Computed values

HSE06 hybrid DFT run on C vacancy near the interface of SiO2 on the (0001) and (000-1) faces of 4H-SiC, 5.8 Å into the 4H-SiC from interface 2, the C face, (000-1), of 4H-SiC against SiO2, at a site bonded to 4 Si (remark: one site in one model; a metastable level; this method missed its lab check; includes rebonding) finished: vertical level above valence band of 4H-SiC (charge -1 to -2) = 3.31 eV, relaxation energy after the vertical transition (charge -1 to -2) = 0.64 eV, vertical level above valence band of 4H-SiC (charge -2 to -1) = 2.12 eV, relaxation energy after the vertical transition (charge -2 to -1) = 0.54 eV, mass-weighted displacement ΔQ between the charge states (-1/-2) = 2.8 amu^½ Å